[GGA-PBEsol] CeLi2P2 in P4/nmm: density of states within about 0.2 eV of the Fermi level = 1.413 states/eV per atom, spin polarisation near the Fermi level = 86.73 %, largest spin moment on one atom = 0.805 μB
[GGA-PBEsol] Au2SnSe3 in Imm2: density of states within about 0.2 eV of the Fermi level = 0.238 states/eV per atom
[LDA] fcc iron (remark: not the ground state): density of states within about 0.2 eV of the Fermi level = 1.780 states/eV per atom, mean Fermi velocity = 3.507 10⁵ m/s, largest spin moment on one atom = 0.004 μB [observed: ordered moment = 0.7 μB (γ, for Fe, neutron diffraction)]
[rev-vdW-DF2] CsCl-type NbRu: density of states within about 0.2 eV of the Fermi level = 1.590 states/eV per atom, mean Fermi velocity = 3.341 10⁵ m/s
[rev-vdW-DF2] NbMoTe4 in P-6m2: density of states within about 0.2 eV of the Fermi level = 0.578 states/eV per atom
[WC] trinickel aluminide (Ni3Al) in Fm-3m, at 3 GPa: density of states within about 0.2 eV of the Fermi level = 0.696 states/eV per atom, mean Fermi velocity = 3.134 10⁵ m/s
[revPBE] NiAu in R-3m, -3% biaxial strain in the (0001) plane: density of states within about 0.2 eV of the Fermi level = 1.194 states/eV per atom, mean Fermi velocity = 3.064 10⁵ m/s, spin polarisation near the Fermi level = -65.92 %, largest spin moment on one atom = 0.456 μB
[WC] rock-salt hafnium nitride: density of states within about 0.2 eV of the Fermi level = 0.302 states/eV per atom, mean Fermi velocity = 10.96 10⁵ m/s
[LDA] MgCdSn2O4 in Pm, on the lattice of MgCdZn2O4: density of states within about 0.2 eV of the Fermi level = 0.200 states/eV per atom
[r²SCAN] LiZrNbAu in Pmm2: density of states within about 0.2 eV of the Fermi level = 0.740 states/eV per atom
[LDA] NiInSn2 in P-6m2 (remark: doubtful): density of states within about 0.2 eV of the Fermi level = 0.598 states/eV per atom
[revPBE] B2 CoFe in Pm-3m: density of states within about 0.2 eV of the Fermi level = 0.657 states/eV per atom, mean Fermi velocity = 3.705 10⁵ m/s, spin polarisation near the Fermi level = -53.89 %, largest spin moment on one atom = 2.846 μB [observed: ordered moment = 2.9 μB (for Fe, ordered alloy, neutron diffraction and magnetometer)]
[rSCAN] Fe5Pd2PtNi2 in P4mm: density of states within about 0.2 eV of the Fermi level = 0.686 states/eV per atom, spin polarisation near the Fermi level = -60.40 %, largest spin moment on one atom = 3.165 μB
[SCAN] GaB3N2As2 in R3m: density of states within about 0.2 eV of the Fermi level = 0.015 states/eV per atom
[GGA-PBE] GeTe2 in P42/mnm: density of states within about 0.2 eV of the Fermi level = 0.919 states/eV per atom
[r²SCAN] FeCo2Ni in Cmmm: density of states within about 0.2 eV of the Fermi level = 0.784 states/eV per atom, mean Fermi velocity = 3.411 10⁵ m/s, spin polarisation near the Fermi level = -68.37 %, largest spin moment on one atom = 2.873 μB